Calculated properties

crystal	space group	system	method	remark	substitution energy [eV]
Sr₃Pt₄Ge₂	C2/m, No. 12	La_{Sr} center (12-fold site), substitution level 1/9	r2SCAN+SOC	doubtful: it includes the strain energy of another functional's geometry	-0.8